Computed values

NaTaN$_{2}$ (space group R$\bar{3}$m, rhombohedral) was studied in the RPA on formation and cohesion (on r²SCAN's orbitals), where its RPA-calculated E$_{form}$ equals -0.99 eV/atom and its RPA cohesive energy equals 5.65 eV/atom.
ScMnCo (space group Imma, orthorhombic) was studied in the RPA on formation and cohesion (on r²SCAN's orbitals) (remark: from α-Mn and ferromagnetic hcp Co), where its RPA-calculated E$_{form}$ equals -0.18 eV/atom.
Within the RPA on formation and cohesion (on r²SCAN's orbitals), Sc6(CN2)3N4 (space group C2/m) is found to have a RPA-calculated E$_{form}$ of -1.23 eV/atom and a RPA cohesive energy of 6.10 eV/atom.